Computed values

formula; space group; system; functional; remark; result
PbBiSbO6; P312; -; optB88-vdW; -; bulk modulus 86 GPa
Sr2RuCoSi2; P-4m2; neutral Si vacancy, 24-atom cell; DFT (PBEsol); -; density of states within about 0.4 eV of the Fermi level 0.711 states/eV per atom
La2AuGe; Fm-3m; -; DFT (PBEsol); -; "density of states within about 0.2 eV of the Fermi level 1.224 states/eV per atom; mean Fermi velocity 2.309 10⁵ m/s; shear modulus (Hill average) 12.81 GPa; Young's modulus (Hill average) 36.19 GPa; elastic constant C11 83.49 GPa; elastic constant C12 62.11 GPa"
Mo2Cr; P-3m1; (0001) facet, d_slab = 10.6 Å; DFT (PBEsol); -; surface energy 3.2 J/m2
Y3NiIn3Si2; P31m; neutral Si interstitial, 27-atom cell, from the pure elements; DFT (LDA); doubtful: it includes the strain energy of another functional's geometry; defect formation energy 1.7 eV
WPt2Ge3; Pmc2_1; neutral germanium self-interstitial, 24-atom supercell; r2SCAN+SOC; -; density of states within about 0.4 eV of the Fermi level 0.309 states/eV per atom
Ge2SeTe; -; sheet, under +0.75% of biaxial strain in its plane; DFT (PBEsol); doubtful; electron affinity 3.7 eV
CsRbAuCl; R3m; (11-20) surface, 7.2 Å film; r2SCAN+D3(BJ); -; electron affinity 1.5 eV
Ti2FePtSb2; I-42d; -; hybrid DFT (HSE06); -; computed band gap 1.6 eV
scheelite-type SrMoO4; I4_1/a; substitutional cadmium on the molybdenum site, substituted fraction x = 1/4; DFT (r2SCAN); -; "lattice constant a 5.507 Å; lattice constant c 12.20 Å; mean distance from the doped site to its 4 nearest neighbours 2.155 Å; change in volume per atom 5.132 %"
Cs2In2As2O; C2/m; (010) facet, d_slab = 8.7 Å; DFT (PBEsol); -; ionization energy 3.8 eV
ordered SrGa1.5Al0.5; P-6m2; -; DFT (PBEsol); -; density of states within about 0.4 eV of the Fermi level 0.501 states/eV per atom
Mg2HfIn; P4/mmm; substitutional tungsten on the hafnium site, substituted fraction x = 1/8; DFT (PBEsol); -; density of states within about 0.4 eV of the Fermi level 0.438 states/eV per atom
Ba3SiO5; I4/mcm; substitutional cadmium on the silicon site, substituted fraction x = 1/4; DFT (r2SCAN); -; "net spin moment of the cell 2 μB; largest spin moment on one atom 0.336 μB"
Cd2Zn2S3Te; R3m; (11-20) facet, d_slab = 10.1 Å; GAM; -; electron affinity 3.8 eV
VFe4AlSi2; R-3m; (11-20) facet, d_slab = 3.9 Å; WC; doubtful; largest spin moment on one atom 1.786 μB
Al4CO4; Cmc2_1; substitutional manganese on the aluminum site (site 3 of 3), substituted fraction x = 1/24; hybrid DFT (HSE06); -; "lattice constant a 5.754 Å; lattice constant b 8.530 Å; lattice constant c 9.125 Å; mean distance from the doped site to its 4 nearest neighbours 1.957 Å; change in volume per atom 0.415 %"
KPbP; P6_3mc; -; r2SCAN+SOC; doubtful: it includes the strain energy of another functional's geometry; energy of formation -0.4 eV/atom
YPt2B2C; I4/mmm; N substituting for C, 20% N; hybrid DFT (HSE06); -; density of states within about 0.4 eV of the Fermi level 0.228 states/eV per atom
B5N4P; I-4; (100) facet, d_slab = 12.1 Å; hybrid DFT (HSE06); -; electron affinity 4.1 eV
SrPtH4; Immm; -; hybrid DFT (HSE06); -; computed band gap 2.5 eV
Sc4PdGa3; P4/mmm; neutral palladium-on-scandium antisite defect (8-fold site), 32-atom supercell; DFT (r2SCAN); -; density of states within about 0.4 eV of the Fermi level 0.561 states/eV per atom
MgRu2Ge2; P4/mbm; neutral magnesium-on-ruthenium antisite defect, 30-atom supercell; DFT (PBEsol); -; density of states within about 0.4 eV of the Fermi level 0.361 states/eV per atom
Y2AuZn; Fm-3m; neutral gold-on-zinc antisite defect, 32-atom supercell; DFT (r2SCAN); -; "mean outward shift of the defect site's first shell of neighbours -0.017 Å; largest shift of a host atom 0.079 Å"
HfTa5Mo6; Immm; (001) facet, d_slab = 13.6 Å; DFT (PBEsol); -; surface energy 3.0 J/m2
MgZn2S2Se; Imm2; (100) facet, d_slab = 3.9 Å; hybrid DFT (HSE06); -; ionization energy 6.8 eV
ZrCr6Ge6; P6/mmm; (10-11) surface, 7.6 Å film; DFT (r2SCAN); doubtful; net moment 0.6 μB/atom
Ta4WC2N3; P3m1; -; rMGGAC; -; density of states within about 0.4 eV of the Fermi level 0.269 states/eV per atom
TlHBr2; -; (100)-cut slab, ≈7-Å-thick layer with the outermost Br substituted by I, indices in the ordered crystal's lattice basis; HISS+SOC; -; computed band gap 3.3 eV
NiAs-type PtSn; -; substitutional silicon on the platinum site, substituted fraction x = 1/16; DFT (PBEsol); doubtful; substitution energy 1.9 eV
CuAgAu2In2Al2Te8; C2; -; LC-ωPBE; -; energy of mixing from CuAuInAlTe4 and AgAuInAlTe4 in the I-4 structure 3.212 meV/atom
MgHgTe2; I-42d; -; DFT (r2SCAN); -; "lattice constant a 6.502 Å; lattice constant c 13.10 Å"